Computed values

Formula & Space group & Method & Formation enthalpy [eV/atom] \\
\hline
tetragonal HfTi$_4$NbN$_6$ & P4/mmm & PBEsol & -1.77 \\